Computed values

CaRuPb2O6 (R-3), +4.5% uniaxial strain along [1-100], other dimensions held by hybrid DFT (HSE06) -> magnetic moment per atom 0.2 μ_B/atom
Ni13 Pd3 (P6̄m2), at 5 GPa by DFT (r2SCAN) -> magnetic moment per atom 0.7 μ_B/atom